Computed values

Sr$_{5}$N$_{2}$SeS (Cm, no. 8)
functional: DFT (r2SCAN)
mean distance from S to its 7 nearest neighbours: 3.099 Å
mean distance from Se to its 7 nearest neighbours: 3.145 Å

Sr$_{5}$N$_{2}$S$_{2}$ (C2/m, no. 12)
functional: DFT (r2SCAN)
mean distance from S to its 7 nearest neighbours: 3.078 Å